At the r2SCAN level, In2Al2P3Sb in R3m shows a lowest optical phonon at the zone centre (negative if imaginary) of 44.85 cm⁻¹. At the HISS level, LuGaO3 in No. 167 shows a lowest optical phonon at the zone centre (negative if imaginary) of -142.7 cm⁻¹. At the PBEsol level, NbW3MoC5 in No. 156 shows a lowest optical phonon at the zone centre (negative if imaginary) of 96.62 cm⁻¹, a resistivity from phonons at 300 K (in the basal plane) of 16.93 μΩ cm, a resistivity from phonons at 300 K (along c) of 49.09 μΩ cm, an electron-phonon coupling constant λ of 0.258 and an electrons' mean free path at 300 K of 9.909 nm. According to r2SCAN, PdAg5 in No. 65 has a lowest optical phonon at the zone centre (negative if imaginary) of 96.47 cm⁻¹. According to HISS, Zr3Cu in P4/mmm has a lowest optical phonon at the zone centre (negative if imaginary) of 104.8 cm⁻¹. At the PBEsol level, Be2RuH6 in Fm-3m shows a lowest optical phonon at the zone centre (negative if imaginary) of -683.8 cm⁻¹, a mean electronic relative permittivity of 7.953, a long-wavelength refractive index (mean over directions) of 2.820 and a birefringence (extraordinary less ordinary index) of 0.000. According to PBEsol, CaRuCoSi2 in No. 119 has a lowest optical phonon at the zone centre (negative if imaginary) of 189.3 cm⁻¹, a resistivity from phonons at 300 K (in the basal plane) of 26.23 μΩ cm, a resistivity from phonons at 300 K (along c) of 17.24 μΩ cm, an electron-phonon coupling constant λ of 0.312 and an electrons' mean free path at 300 K of 6.395 nm. According to CHGNet 0.3.0 (machine-learned potential), CoSn2 in No. 140 ([110] axis strained uniaxially by -1.5%) has a lowest optical phonon at the zone centre (negative if imaginary) of 29.20 cm⁻¹. At the PET-OMat-S (machine-learned potential) level, NbW4TiC6 in P-6m2 shows a lowest optical phonon at the zone centre (negative if imaginary) of 57.78 cm⁻¹. At the r2SCAN level, Cd2BaP2 in I4/mmm shows a lowest optical phonon at the zone centre (negative if imaginary) of 44.82 cm⁻¹. At the rVV10 level, Sr2MnO2Cl2 in I4/mmm shows a lowest optical phonon at the zone centre (negative if imaginary) of 86.79 cm⁻¹. According to PET-MAD-S 1.6+D3(BJ) (machine-learned potential), CH5NO2 in No. 7 (external pressure of 1 GPa) has a lowest optical phonon at the zone centre (negative if imaginary) of 52.68 cm⁻¹. At the PBEsol level, ZrNb4 in No. 12 shows a lowest optical phonon at the zone centre (negative if imaginary) of 58.06 cm⁻¹. According to rigid-ion Morse (force field), NiAs-type BaO ((11-20) in-plane biaxial strain of -1%) has a lowest optical phonon at the zone centre (negative if imaginary) of 86.65 cm⁻¹. According to PBEsol, LuWN3 in No. 6 has a lowest optical phonon at the zone centre (negative if imaginary) of 120.9 cm⁻¹. At the PET-MAD-S 1.6 (machine-learned potential) level, TlVF6 in No. 166 shows a lowest optical phonon at the zone centre (negative if imaginary) of -71.39 cm⁻¹.